Simulation summary

compound & system & method & remark & removal energy (at the easiest site found, with any ligands taken from the surface) [eV] \\
\hline
rearranged form of bare C54-TiSi2(001), after adsorbing 7.7 S per nm² & removal of one surface atom as Ti(g), 1.57 nm² cell & rev-vdW-DF2//r2SCAN+rVV10 & not checked against measurements; a rebuilt layer, which a real surface needn't reach; an upper bound & 7.21 \\
Si(110), with one H on each top Si atom, after replacing 9.6 H per nm² by I & removal of one surface atom as SiI(g), 1.25 nm² cell & r2SCAN+rVV10 & not checked against measurements; a rebuilt layer, which a real surface needn't reach; an upper bound & 4.84 \\